DFT results

LAK with a full core hole on r2SCAN geometries gives an O atom (neighbours Zn at 1.97 Å (which has 4 O), Zn at 2.01 Å (4 O), In at 2.10 Å (5 O), In at 2.34 Å (6 O)) in a-In-Zn-O (cation ratio In:Zn = 1:3) (defect-free, quenched sample 5, 1 eV broadening, energy scale calibrated to ZnO's measured peak) (remark: such values missed their lab check; a learned potential made the glass) a X-ray absorption onset E_onset at the O K edge (0.25 Mb criterion) of 531.69 eV, an absorption-weighted mean photon energy ⟨E⟩ at the O K edge from 528 to 548 eV of 538.47 eV, a X-ray absorption peak energy E_p (O K edge, 1st of 2 peaks) of 533.6 eV and an energy position of oxygen K-edge XANES peak 2 of 2 of 539.7 eV.

DFT-r2SCAN gives Ca on Ga's site next to N on O's site in β-Ga2O3 in C2/m (charge +3, at a 6-fold site of Ga and a 3-fold site of O, C1 symmetry, local vibrational mode: the 2nd highest of 2, an asymmetric O-N-O stretch) (remark: its lab check passed, but had no case like this) a harm. freq. of 919 1/cm and a harmonic LVM frequency (defect nitrogen as ¹⁵N instead of ¹⁴N) of 900 1/cm.